We ran HSE06 ΔSCF on r2SCAN+rVV10 geometries on a Mg atom (bonded to 3 C, and to 3 O of the surface) of intact adsorbed MgCp2 on clean α-Al2O3(0001) slab (adsorption density 0.73 nm⁻²) (remark: its lab check passed, but had no case like this; partly dissociated, with a bond stretched by over 18%; its calibration, in a metal, may not carry over) and found that its Mg 2p3/2 binding energy (referenced to the vacuum level of the adsorbate-free surface, calibrated to one measured line) is 55.52 eV. When a surface Mg atom (bonded to 5 O, and to Cl of the adsorbate; 0.1 Å above the adsorbate-free surface's top heavy atom) beside intact adsorbed AlMe2Cl on clean MgO(100) slab (adsorption density 0.71 nm⁻²) is calculated with PBEsol ΔSCF on r2SCAN+rVV10 geometries (remark: its lab check passed, but had no case like this; its calibration, in a metal, may not carry over), the Mg 2p3/2 binding energy (referenced to the vacuum level of the adsorbate-free surface, calibrated to one measured line) is 53.62 eV. When a Mg atom (bonded to 4 C, and to 2 Si of the surface) of intact adsorbed MgCp2 on bare (100)-oriented silicon surface with asymmetric dimers in a primitive (2×2) pattern (adsorption density 0.85 nm⁻²) is calculated with HSE06 ΔSCF on r2SCAN+rVV10 geometries (remark: its lab check passed, but had no case like this; partly dissociated, with a bond stretched by over 18%; its calibration, in a metal, may not carry over), the Mg 2p3/2 binding energy (referenced to the vacuum level of the adsorbate-free surface, calibrated to one measured line) is 56.19 eV. When a Mg atom (bonded to 4 C, and to 3 Ir of the surface) of intact adsorbed MgCp2 on clean Ir(111) surface (adsorption density 0.98 nm⁻²) is calculated with RPBE ΔSCF on r2SCAN+rVV10 geometries (remark: its lab check passed, but had no case like this; partly dissociated, with a bond stretched by over 18%; its calibration, in a metal, may not carry over), the Mg 2p3/2 core-level binding energy (CLBE, Fermi-level reference, aligned to one measured peak) is 50.37 eV.